Computed values

| formula | symmetry | method | remark | Pugh's ratio B/G | v_l [km s⁻¹] | shear wave velocity [km s⁻¹] | average sound velocity [km s⁻¹] | Debye temp. [K] | glass limit of κ_lat [W m⁻¹ K⁻¹] |
|---|---|---|---|---|---|---|---|---|---|
| C3N3Cl3 | C2/c | r2SCAN+rVV10 | - | 1.91 | 3.34 | 1.86 | 2.07 | 241 | 0.60 |
| manganese(II) borohydride (Mn(BH4)2) | P-4n2 | r2SCAN | - | 3.14 | 5.38 | 2.54 | 2.86 | 421 | 1.4 |
| C10H8F3NO | P-1 | r2SCAN+rVV10 | - | 2.47 | 3.33 | 1.71 | 1.91 | 271 | 0.85 |
| Cu2AuSnSe4 | I-42m | r2SCAN | metallic, and in good metals electrons carry most of the heat | 3.70 | 3.68 | 1.64 | 1.85 | 192 | 0.47 |
| Sc2Se3 | P21/m | r2SCAN+rVV10 | - | 1.73 | 4.37 | 2.50 | 2.77 | 285 | 0.62 |
| Al3Fe3Mn2 | Immm | r2SCAN | metallic, and in good metals electrons carry most of the heat | 2.48 | 5.66 | 2.90 | 3.24 | 409 | 1.1 |
| PtIr2CoLa6 | R3 | r2SCAN | metallic, and in good metals electrons carry most of the heat | 2.86 | 2.94 | 1.44 | 1.61 | 155 | 0.34 |
| Mn6FeZnN2 | P4/mmm | r2SCAN | metallic, and in good metals electrons carry most of the heat | 1.47 | 6.03 | 3.60 | 3.99 | 516 | 1.4 |